Calculated properties

r2SCAN run on Sc6MoO12 [R-3] finished: theoretical density = 4.31 g/cm³, decomposition energy ΔEd (compound minus competing phases) = 9 meV/atom, E_coh = 6.86 eV per atom
r²SCAN+rVV10 run on monoclinic CsSbS₂ [P2₁/c, monoclinic] finished: theoretical energy gap = 2.14 eV
r²SCAN+rVV10 run on cubic TiCoBi(100) surface [F4̄3m, cubic], no spin (remark: may be polar) finished: E_surf = 2.21 J/m^2
G₀W₀@r²SCAN run on tetragonal Mg₄Te₃Se [P4̄m2, tetragonal], start: r²SCAN finished: minimum over k of Ec(k) − Ev(k) in r2SCAN-based G0W0 = 3.94 eV, difference between the direct and fundamental band gaps (G0W0 from r2SCAN) = 0.00 eV
r2SCAN run on tetragonal Fe₅Ge₂B [I4/mcm, tetragonal] finished: shear elastic modulus = 66 GPa, Young's modulus of elasticity = 170 GPa
r²SCAN+rVV10 run on orthorhombic Tl₂Cu₂SnTe₄(001) surface [Ibam, orthorhombic] finished: E_surf = 0.43 J/m^2
an optimally tuned hybrid with spin-orbit coupling run on tetragonal ZnIn₂SnP₄ [I4̄2m, tetragonal] finished: theoretical energy gap = 1.48 eV
r2SCAN run on orthorhombic LaPd₂Ga(100) surface [Pnma, orthorhombic] finished: work function = 2.58 eV
r2SCAN run on monoclinic Th₃Pd₂Cu [P2₁/m, monoclinic] finished: enthalpy of formation = -0.54 eV per atom
r2SCAN run on monoclinic SrLaMgRuO₆ [Pc, monoclinic] finished: bulk modulus K = 149 GPa
r2SCAN run on orthorhombic La₂Rh₃Si₅ [Ibam, orthorhombic] finished: theoretical energy gap = 0.00 eV [experimental value: band gap = 0 eV (oI40 (Co3Si5U2 type), a metal, no gap)]
HSE06 run on tetragonal Ag₂CdSiTe₄ [I4̄, tetragonal] finished: theoretical lowest direct bandgap = 1.44 eV, theoretical band gap with SOC = 1.19 eV